Simulation summary

Compound; Space group; Theory; Remark; Polycrystalline transverse sound velocity [km/s]; Debye temperature ΘD from the average sound velocity [K]
VWN2; Imm2, orthorhombic; DFT (PBE); -; 4.493; 699.0
CoRuNi3Si10; Imm2, orthorhombic; PET-OMat-S (machine-learned potential); -; 2.997; 421.8
ScInAl2O6; R3; MACE-MPA-0 (machine-learned potential); -; 4.333; 655.4
MgCdZn6O8; Cm, monoclinic; SevenNet-0 (machine-learned potential); -; 2.626; 375.6
Mg2Zn6S6SeTe; Cm; SevenNet-l3i5+D3(BJ) (machine-learned potential); -; 2.262; 271.9
LaBiAl2O6; R3, rhombohedral; MACE-MPA-0 (machine-learned potential); -; 3.538; 520.5
MgSiAsP; I212121; PET-OMat-S (machine-learned potential); -; 3.260; 383.2
Mg3Zn2CdTe6; Cm; PET-OMat-S (machine-learned potential); -; 1.805; 187.4
Hf3ZrO8; P1, triclinic; SevenNet-0 (machine-learned potential); -; 3.133; 456.8
Zn2SiGeAs4; I-4; PET-OMAD-S+D3(BJ) (machine-learned potential); -; 2.797; 334.7
Hg2Mg3Zn3S4Se4; P1; PET-OMat-S+D3(BJ) (machine-learned potential); -; 1.985; 231.6
InScGaAlO6; Cm, monoclinic; MACE-MPA-0 (machine-learned potential); -; 3.683; 532.2
Pd4Sb4TeSe3; R3; PET-MAD-S 1.6 (machine-learned potential); -; 1.948; 230.7
Sn3PbSi4C5Ge3; Pm, monoclinic; MACE-MPA-0 (machine-learned potential); -; 2.416; 311.0
Ta2NbN5; Cmc21, orthorhombic; MACE-MPA-0 (machine-learned potential); -; 3.042; 432.4
Mg6SeS5; P31m, trigonal; PET-MAD-S 1.6 (machine-learned potential); -; 2.907; 340.5
Mg3ZnF8; Immm; DFT (PBEsol); -; 3.587; 535.2
CsRbSb4S8; P1, triclinic; PET-MAD-S 1.6+D3(BJ) (machine-learned potential); doubtful: it relaxed to a cell whose proportions differ from the given one's by over 8%; 1.609; 176.0
Al4As3P; Pm-3m; GFN1-xTB (tight binding); -; 2.856; 373.5
Co4AlGa3; Im-3m, cubic; PET-OMat-S (machine-learned potential); -; 2.865; 419.1
CuAg3; Pm-3m, cubic; r2SCAN meta-GGA; -; 1.992; 265.0
Ga2AlInO6; R3; SevenNet-l3i5 (machine-learned potential); -; 3.748; 571.0
Cs2PtCl5F; I4mm, tetragonal; PET-MAD-S 1.6 (machine-learned potential); -; 1.338; 143.1
Ca2AsP5; Cm, monoclinic; PET-OMAD-S (machine-learned potential); -; 2.626; 323.4
Mg2TiSnO6; R3, rhombohedral; DFT (PBEsol); -; 4.087; 614.2
Ta3WMo2; Amm2, orthorhombic; EAM (force field); -; 2.503; 326.4
MgCd4ZnSeS5; Pm; MACE-MPA-0 (machine-learned potential); -; 1.991; 227.1
PtAgCu2; Pmm2, orthorhombic; DFT (PBEsol); -; 1.842; 258.9
HfZr7C3N5; Cm, monoclinic; PET-OMat-S (machine-learned potential); -; 4.461; 635.3
Ir3RuSe8; R-3, rhombohedral; MACE-MPA-0 (machine-learned potential); -; 3.116; 389.7
Si5Ge3; P-43m, cubic; DFT (PBE); -; 4.139; 488.2
SrCa3; Pm-3m, cubic; DFT (PBE); -; 2.004; 186.8